DFT results

Ru₄Pb₃Si [R3], neutral Pb_Si defect, cell size N_atoms = 32; RPBE; calculated gap between filled and empty levels: 0.000 eV
WC-type NbN [P-6m2], (11-20) surface, 10.3 Å film; optB88-vdW (remark: doubtful: it includes the strain energy of another functional's geometry); surface energy: 3.2 J/m2
ZrSeTe [P3m1], two-dimensional structure, 1-layer slab; PBE+D3(BJ); cleavage energy: 0.5 J/m2
SrPd₂BiP(110) surface [I4mm], 6.6 Å slab; optB88-vdW; density of states within about 0.2 eV of the Fermi level: 0.411 states/eV per atom